Simulation summary

HfTiSe2Te2 [P3m1] by r²SCAN+D3(BJ) => unit-cell parameter a 3.757 Å, lattice constant c 12.87 Å
NbSiC2 [P63mc], point defect Sc_{Nb}, 1 of 8 replaced by PBE => unit-cell parameter a 3.244 Å, lattice constant c 10.98 Å, doped-site bond distance d_avg, averaged over the 4 nearest neighbours 2.162 Å, per-atom volume change ΔV/V0 0.679 %
NbVC [P3m1] by PBEsol => unit-cell parameter a 2.999 Å, lattice constant c 4.718 Å
SiGe3N4O2 [P1], point defect S_{N} (site 2 of 4), 1 of 12 replaced by PBE => unit-cell parameter a 5.161 Å, b lattice parameter 5.632 Å, lattice constant c 5.501 Å, doped-site bond distance d_avg, averaged over the 3 nearest neighbours 2.292 Å, per-atom volume change ΔV/V0 3.202 %
gallium(II) selenide (GaSe), two-dimensional (2D) nanosheet by PBE => unit-cell parameter a 3.819 Å, distance between the outermost atomic planes 4.838 Å
tetragonal BaCu2S2, point defect Cs_{Ba}, 1 of 5 replaced by r2SCAN => unit-cell parameter a 3.903 Å, lattice constant c 12.79 Å, doped-site bond distance d_avg, averaged over the 8 nearest neighbours 3.363 Å, per-atom volume change ΔV/V0 2.016 %
FeCo2O4 [Imma] by r2SCAN => unit-cell parameter a 5.787 Å, b lattice parameter 5.859 Å, lattice constant c 8.255 Å
PbSnSTe [R3m] by PBE => unit-cell parameter a 4.388 Å, lattice constant c 21.60 Å, calculated density 6.716 g/cm^3, average distance from each atom to its closest neighbor 3.021 Å, shortest interatomic distance 2.960 Å
Si3CGe2 [Imm2] by PBEsol => unit-cell parameter a 3.599 Å, b lattice parameter 10.94 Å, lattice constant c 5.165 Å, calculated density 3.943 g/cm^3, average distance from each atom to its closest neighbor 2.078 Å, shortest interatomic distance 1.904 Å
MoReS2Te2 [Imm2], As substituting for Te (next to 1 Mo and 2 Re), 1 in 8 by r2SCAN => unit-cell parameter a 6.991 Å, b lattice parameter 7.354 Å, lattice constant c 10.27 Å, doped-site bond distance d_avg, averaged over the 3 nearest neighbours 2.640 Å, per-atom volume change ΔV/V0 -0.824 %
hcp cobalt metal [P63/mmc], point defect Pt_{Co}, Pt doping level: 6.25% by PBEsol => unit-cell parameter a 2.483 Å, lattice constant c 4.000 Å, doped-site bond distance d_avg, averaged over the 12 nearest neighbours 2.514 Å, per-atom volume change ΔV/V0 3.349 %
Ca2Mg3In [R-3m], point defect Sn_{Mg}, 1 of 12 replaced by PBEsol => unit-cell parameter a 6.039 Å, lattice constant c 15.05 Å, doped-site bond distance d_avg, averaged over the 6 nearest neighbours 3.067 Å, per-atom volume change ΔV/V0 -0.762 %
Zr4Co7Ge6 [Im-3m], Hf substituting for Zr, 25% Hf by PBE => unit-cell parameter a 7.874 Å, doped-site bond distance d_avg, averaged over the 12 nearest neighbours 2.806 Å, per-atom volume change ΔV/V0 -0.276 %
boron monoarsenide (BAs), point defect C_{As} in a sheet, 1 of 16 replaced by PBEsol => unit-cell parameter a 3.321 Å, distance between the outermost atomic planes 0.000 Å, doped-site bond distance d_avg, averaged over the 3 nearest neighbours 1.551 Å, relative variation of the area per atom -2.433 %
ordered Mg0.8Zn0.2O [Immm], point defect In_{Zn}, 1 of 5 replaced by PBEsol => unit-cell parameter a 3.013 Å, b lattice parameter 4.254 Å, lattice constant c 15.09 Å, doped-site bond distance d_avg, averaged over the 6 nearest neighbours 2.208 Å, per-atom volume change ΔV/V0 2.714 %
Mo6AlSi [Pm-3] by PBE => unit-cell parameter a 4.938 Å